DFT results

Crystal & Space group & Case & Method & Density of states within about 0.4 eV of the Fermi level [states/eV per atom] \\
\hline
Nb2Hf2CN3 & P4/mmm & neutral Nb_{Hf} center (next to 2 C and 4 N), 32-atom cell & HSE06 & 0.325 \\